Calculated properties

- Au3Ag (space group I4/mmm): WC calculated electronic band gap 0.00 eV
- La3NPBi (space group P21/m): DFT-r2SCAN calculated electronic band gap 0.00 eV
- SnPt2Se6 (space group P-31m): MVS calculated electronic band gap 1.00 eV
- Cu2CdGeS2Se2 (space group Fmm2): DFT-HSE06 calculated electronic band gap 1.30 eV